DFT results

| crystal | symmetry | functional | lowest zone-center optical phonon frequency (negative if imaginary) [cm-1] |
|---|---|---|---|
| Zn2RuLa3 | P4/mmm | rev-vdW-DF2 | 43.77 |